We ran r2SCAN meta-GGA on N on O's site in amorphous In-Ga-Zn oxide (In:Ga:Zn = 3:1:2) (charge +1, as N bonded to an O, with O bonded to Zn at 1.94 Å, In at 2.23 Å, and N bonded to Ga at 1.90 Å, In at 2.26 Å, In at 2.40 Å) (remark: a learned potential made the glass) and found that its O–N distance is 1.531 angstrom, its maximum harmonic wavenumber ν̃_max of the defect atoms, host held fixed is 756 1/cm, its AIM charge q(O) of that atom is -0.90 e and its AIM charge q(N) of that atom is -0.89 e.
When O interstitial in a TaN(001)/amorphous HfO₂/TaN(001) stack with 4.8 additional O per nm² (at interface 2, 1.9 Å away from the last atomic plane of the electrode, 8.0×10¹³ cm⁻²) is calculated with LAK (remark: one site in one model), the number of electrons transferred from the defect to the electrode (Bader) is -1.15 and the QTAIM atomic charge of O is -1.30 e.
When Si on Ga's site next to a vacancy of As in zinc-blende GaAs [F-43m] (net spin 0 μB at charge +2 and 1 μB at charge +1, in a metastable form at charge +2) is calculated with HISS (remark: one charge is never the lowest (negative U); the pair isn't bound at some charges; such values missed their lab check), the Franck–Condon energy EFC in final charge state +2, from the ground-state geometry of initial charge state +1 is 1.19 eV and the Franck–Condon energy EFC in final charge state +1, from the ground-state geometry of initial charge state +2 is 0.27 eV.
We ran ωB97M-V//r2SCAN+rVV10 on WCl5 adsorbed on dried amorphous SiO2, with strained, exposed Si and 1.4 free OH per nm² (coverage 0.69 per nm², intact) (remark: the same calculation in r2SCAN+rVV10 missed its lab check; one small patch, and a learned potential made the glass; the surface is metastable, as it has a lower form; at best metastable, as a reacted form is lower in r2SCAN+rVV10; a bond of the surface opens) and found that its adsorption energy, defined as E(adsorbate/surface) − E(surface) − E(free adsorbate) is -1.44 eV.